Simulation summary

At the r2SCAN level, Ba1 Mn2 O5 Pr1 [No. 123] shows an enthalpy of formation of -2.77 eV/atom.
At the PBE level, Cr1 F6 Rb2 [No. 164] shows an enthalpy of formation of -2.75 eV/atom.
At the r2SCAN level, Ca1 Pt5 Sn1 [No. 166] shows an enthalpy of formation of -0.58 eV/atom.
At the r2SCAN+U level, Fe1 Mg3 O4 [No. 12] shows an enthalpy of formation of -2.64 eV/atom.
At the r2SCAN level, O4 Pd3 Sc1 [No. 223] shows an enthalpy of formation of -1.26 eV/atom.
At the HSE06 level, YF3 [Cmcm] shows an enthalpy of formation of -4.30 eV/atom. As measured, YF3 (orthorhombic, Pnma) has a formation enthalpy of -410.7 kcal/mol (298 K).
According to r2SCAN, P5 S3 U4 [No. 107] has an enthalpy of formation of -1.37 eV/atom.
At the r2SCANh level, LiAgMnTe2 [Fdd2] shows an enthalpy of formation of -0.67 eV/atom.
According to r2SCAN, B1 Nb1 Pt1 [No. 63] has an enthalpy of formation of -0.77 eV/atom.
According to HSEsol, KCdInSb2 [I-4m2] has an enthalpy of formation of -0.30 eV/atom.
At the r2SCAN level, Ho4 Os1 Zn3 [No. 123] shows an enthalpy of formation of -0.39 eV/atom.
According to PBE, a-type KCuF3 [I4/mcm] has an enthalpy of formation of -2.09 eV/atom.
At the r2SCAN level, Co1 Rb2 S3 [No. 12] shows an enthalpy of formation of -0.87 eV/atom.
At the r2SCAN level, spinel AgInCr₄S₈ shows an enthalpy of formation of -0.95 eV/atom.
At the HSE06 level, defect chalcopyrite CdAl₂Te₄ shows an enthalpy of formation of -0.60 eV/atom.
According to r2SCAN+rVV10, MgV3O6 [R3] has an enthalpy of formation of -2.77 eV/atom.